{"formula": "adsorbed Ru cluster of size n = 3 on Mo(110)", "case": "lowest form found, unreacted with the surface", "xc": "DFT-PBEsol", "remark": "the same calculation in r2SCAN+rVV10 missed its lab check", "binding energy per atom against isolated adatoms (positive if bound) [eV]": 0.09, "energy to detach one atom as an isolated adatom [eV]": 0.24, "energy per atom relative to the bulk metal [eV]": 0.48, "binding energy per atom against free atoms (positive if bound) [eV]": 7.29}
{"formula": "Rh cluster of 6 atoms on θ-TaN(0001) with the next N layer fully replaced by NH", "case": "lowest form found, unreacted with the surface", "xc": "r2SCAN+rVV10", "remark": "this method missed its lab check; a lower flat form between the capping groups may have been missed; rests on an intact structure that is metastable against reacting with the surface; the program warned about an electronic state; the slab's magnetism may be an artefact; a cluster changed between flat and heaped in this method; an idealized termination; the flat form isn't level", "binding energy per atom against isolated adatoms (positive if bound) [eV]": 1.55, "energy to detach one atom as an isolated adatom [eV]": 2.21, "energy per atom relative to the bulk metal [eV]": 2.42, "binding energy per atom against free atoms (positive if bound) [eV]": 3.36, "energy to split into adsorbed clusters of 4 and 2 atoms [eV]": 3.88, "energy to split into adsorbed clusters of 3 and 3 atoms [eV]": 4.21}
{"formula": "6-atom Mo cluster on the TiN(111) surface terminated with a monolayer of NH substituting for the next N layer", "case": "lowest form found, unreacted with the surface", "xc": "DFT-PBEsol", "remark": "the same calculation in r2SCAN+rVV10 missed its lab check; rests on an intact structure that is metastable against reacting with the surface; an idealized termination", "binding energy per atom against isolated adatoms (positive if bound) [eV]": 0.69, "energy to detach one atom as an isolated adatom [eV]": 0.62, "energy per atom relative to the bulk metal [eV]": 2.27, "binding energy per atom against free atoms (positive if bound) [eV]": 4.85, "energy to split into adsorbed clusters of 4 and 2 atoms [eV]": 0.83, "energy to split into adsorbed clusters of 3 and 3 atoms [eV]": 2.06}
{"formula": "cluster of 4 Ru atoms on a single layer of 1T-PtSe2", "case": "lowest form found, unreacted with the surface", "xc": "DFT-PBEsol", "remark": "the same calculation in r2SCAN+rVV10 missed its lab check; rests on an intact structure that is metastable against reacting with the surface", "binding energy per atom against isolated adatoms (positive if bound) [eV]": 0.98, "energy to detach one atom as an isolated adatom [eV]": 2.18, "energy per atom relative to the bulk metal [eV]": 2.82, "binding energy per atom against free atoms (positive if bound) [eV]": 4.95}
{"formula": "6-atom Rh nanocluster on ML h-BN", "case": "lowest form found, unreacted with the surface", "xc": "r2SCAN+rVV10", "remark": "this method missed its lab check", "binding energy per atom against isolated adatoms (positive if bound) [eV]": 2.22, "energy to detach one atom as an isolated adatom [eV]": 3.02, "energy per atom relative to the bulk metal [eV]": 2.57, "binding energy per atom against free atoms (positive if bound) [eV]": 3.22, "energy to split into adsorbed clusters of 4 and 2 atoms [eV]": 4.36, "energy to split into adsorbed clusters of 3 and 3 atoms [eV]": 4.96}
{"formula": "adsorbed Al cluster of size n = 4 on Ta(110)", "case": "lowest form found, unreacted with the surface", "xc": "RPBE", "remark": "the same calculation in r2SCAN+rVV10 missed its lab check", "binding energy per atom against isolated adatoms (positive if bound) [eV]": 0.30, "energy to detach one atom as an isolated adatom [eV]": 0.52, "energy per atom relative to the bulk metal [eV]": -0.44, "binding energy per atom against free atoms (positive if bound) [eV]": 3.60, "energy to split into adsorbed clusters of 2 and 2 atoms [eV]": 0.56}
{"formula": "a 3-atom Mo cluster on bare C54-TiSi2(001)", "case": "lowest form found, unreacted with the surface", "xc": "DFT-PBEsol", "remark": "the same calculation in r2SCAN+rVV10 missed its lab check; rests on an intact structure that is metastable against reacting with the surface; the thin slab distorts; the surface is metastable, as it has a lower form", "binding energy per atom against isolated adatoms (positive if bound) [eV]": 0.59, "energy to detach one atom as an isolated adatom [eV]": 0.93, "energy per atom relative to the bulk metal [eV]": 1.50, "binding energy per atom against free atoms (positive if bound) [eV]": 5.62}
{"formula": "a 4-atom W cluster on monolayer WSe2", "case": "lowest form found, unreacted with the surface", "xc": "r2SCAN+rVV10", "remark": "this method missed its lab check; rests on an intact structure that is metastable against reacting with the surface", "binding energy per atom against isolated adatoms (positive if bound) [eV]": 2.98, "energy to detach one atom as an isolated adatom [eV]": 4.85, "energy to split into adsorbed clusters of 2 and 2 atoms [eV]": 5.87}
{"formula": "a 2-atom Ti cluster on hydroxylated α-Al2O3(0001), with 15.3 bridging OH per nm²", "case": "lowest form found, including any reaction with the surface", "xc": "HSE06+D3(BJ)//r2SCAN+rVV10", "remark": "the same calculation in r2SCAN+rVV10 missed its lab check; it reacts with the surface, and a lower structure may well be missing", "binding energy per atom against isolated adatoms (positive if bound) [eV]": 1.86, "binding energy per atom against free atoms (positive if bound) [eV]": 3.25}
{"formula": "Mn2 cluster adsorbed on monolayer WS2", "case": "lowest form found, unreacted with the surface", "xc": "rev-vdW-DF2", "remark": "the same calculation in r2SCAN+rVV10 missed its lab check; rests on an intact structure that is metastable against reacting with the surface; its magnetic state differs between methods", "binding energy per atom against isolated adatoms (positive if bound) [eV]": 0.43, "energy to detach one atom as an isolated adatom [eV]": 0.85, "binding energy per atom against free atoms (positive if bound) [eV]": 1.06}
{"formula": "a 4-atom Pt cluster on bare AlN(10-10)", "case": "lowest form found, unreacted with the surface", "xc": "r2SCAN+rVV10", "remark": "this method missed its lab check; a larger cell may hold a lower, longer shape", "binding energy per atom against isolated adatoms (positive if bound) [eV]": 0.69, "energy to detach one atom as an isolated adatom [eV]": 1.09, "energy per atom relative to the bulk metal [eV]": 1.19, "binding energy per atom against free atoms (positive if bound) [eV]": 4.92, "energy to split into adsorbed clusters of 2 and 2 atoms [eV]": 1.51}
{"formula": "MgO(100)-supported Mo_2 cluster (bare support)", "case": "lowest form found, unreacted with the surface", "xc": "rev-vdW-DF2", "remark": "the same calculation in r2SCAN+rVV10 missed its lab check", "binding energy per atom against isolated adatoms (positive if bound) [eV]": 2.27, "energy to detach one atom as an isolated adatom [eV]": 4.54, "energy per atom relative to the bulk metal [eV]": 3.89, "binding energy per atom against free atoms (positive if bound) [eV]": 2.87}